crystal	symmetry	system	functional	remark	result
ferroelectric orthorhombic HfO₂	-	Zr-for-Hf substitution complexed with a Zr-for-Hf substitution, charge -1, spin 1/2, about C1 symmetry, nucleus: O with 1 Hf at 2.03 Å and 2 Zr at 2.08 to 2.12 Å, 2.12 Å from the atom with the most spin	r²SCAN on HSE06 geometries	the electron may be partly the host's own; in a test radical the isotropic part was over 25% off the all-electron value	a_iso(¹⁷O) 1.87 MHz; ¹⁷O dipolar hyperfine coupling T (A∥ = a_iso + 2T) -1.66 MHz
α-Al₂O₃	R-3c	Zn-for-Al substitution complexed with a Zn-for-Al substitution, charge 0, spin 1, about Ci symmetry, nucleus: O with 2 Al at 1.85 to 1.94 Å and 2 Zn at 1.98 to 2.16 Å, with the most spin, mean of 2 alike	hybrid DFT (HSE06)	HSE06, which gave the structure, may spread the hole too far	a_iso(¹⁷O) -20.2 MHz; ¹⁷O dipolar hyperfine coupling T (A∥ = a_iso + 2T) -48.1 MHz; ¹⁷O NQCC -10.9 MHz; ηQ 0.16; Voronoi spin population of the atom 0.602 electrons; integrated s spin density inside the atomic PAW sphere 0.009 electrons
monoclinic ZrO₂	P2₁/c	Li-for-Zr substitution, charge -2, spin 1/2, about C1 symmetry, nucleus: O with 3 Zr at 2.03 to 2.18 Å, 2.85 Å from the atom with the most spin	hybrid DFT (HSE06)	this charge is never the stable one	a_iso(¹⁷O) -5.71 MHz; ¹⁷O dipolar hyperfine coupling T (A∥ = a_iso + 2T) -5.51 MHz; ¹⁷O NQCC -0.93 MHz; ηQ 0.46; Voronoi spin population of the atom 0.030 electrons; integrated s spin density inside the atomic PAW sphere 0.001 electrons
ordered Hf₀.₅Zr₀.₅O₂	Pc	Y-for-Zr substitution complexed with a Sc-for-Hf substitution, polar orthorhombic phase, Hf and Zr in alternate (001) planes, charge -1, spin 1/2, about C1 symmetry, nucleus: O with 1 Sc at 2.12 Å, 1 Hf at 2.17 Å and 1 Y at 2.37 Å, with the most spin	r²SCAN on HSE06 geometries	this charge is never the stable one; in a test radical the isotropic part was over 25% off the all-electron value	a_iso(¹⁷O) -84.8 MHz; ¹⁷O dipolar hyperfine coupling T (A∥ = a_iso + 2T) -105 MHz